Calculations on La2AuZn4Al3 (space group P-4m2) with r²SCAN yield a (ρλ)_max (worst transport axis) of 21.1 ×10⁻¹⁶ Ω m².

Calculations on Y6Pd5Au (space group Immm) with r²SCAN yield a (ρλ)_max (worst transport axis) of 11.3 ×10⁻¹⁶ Ω m².

Calculations on Ba3Lu2OsO9 (space group P-3m1) with r²SCAN yield a (ρλ)_max (worst transport axis) of 122 ×10⁻¹⁶ Ω m² and a current spin polarisation P of 100 %.

With r²SCAN, we obtain for BaIr2B2 (space group I4/mmm) a (ρλ)_max (worst transport axis) of 41.9 ×10⁻¹⁶ Ω m².

Calculations on Hf3Cu2In3 (space group P-62m) with r²SCAN yield a (ρλ)_max (worst transport axis) of 24.8 ×10⁻¹⁶ Ω m².

Calculations on Ti2V2Mo3 (space group C2/m) with r²SCAN yield a (ρλ)_max (worst transport axis) of 17.5 ×10⁻¹⁶ Ω m².

Calculations on CaAu8Bi3 (space group R3m) with r²SCAN yield a (ρλ)_max (worst transport axis) of 38.4 ×10⁻¹⁶ Ω m².

With r²SCAN, we obtain for HfCoIr (space group Imma) a (ρλ)_max (worst transport axis) of 27.0 ×10⁻¹⁶ Ω m² and a current spin polarisation P of 13 %.

With r²SCAN, we obtain for Fe2Ni5Rh (space group Pbam) a (ρλ)_max (worst transport axis) of 13.8 ×10⁻¹⁶ Ω m² and a current spin polarisation P of 67 %.

With r²SCAN, we obtain for MgPd4In (space group Cmmm) a (ρλ)_max (worst transport axis) of 11.8 ×10⁻¹⁶ Ω m².

With r²SCAN, we obtain for Ca3Sc2ZrAs6 (space group C2/m) a (ρλ)_max (worst transport axis) of 43.5 ×10⁻¹⁶ Ω m².

With r²SCAN, we obtain for Ti2RhGa (space group Cmmm) a (ρλ)_max (worst transport axis) of 19.0 ×10⁻¹⁶ Ω m².